DD-r2SCAN predicts that a Fe_Hf center in m-hafnia (spin-polarized, total moment 6 μB at charge state +2 and 5 μB at charge state +1) (remark: the same atoms are lower as another defect; the spin is unsure; from an extrapolated curve; such values missed their lab check) has a Franck–Condon shift dFC in charge state +2, from the geometry of charge state +1 of 1.15 eV and a Huang–Rhys factor S for relaxation in charge state +2 from the geometry of charge state +1 of 35. HISS predicts that the Mg_Si-H_i complex in alpha-quartz silicon dioxide (μ_tot(q = +1) = 0 μB, μ_tot(q = 0) = 1 μB, q = 0 in a metastable atomic configuration) (remark: it has rearranged away from the named sites; a lower electronic state was found; such values missed their lab check) has a Franck–Condon shift dFC in charge state +1, from the geometry of charge state 0 of 3.85 eV and a Franck–Condon shift dFC in charge state 0, from the geometry of charge state +1 of 5.45 eV.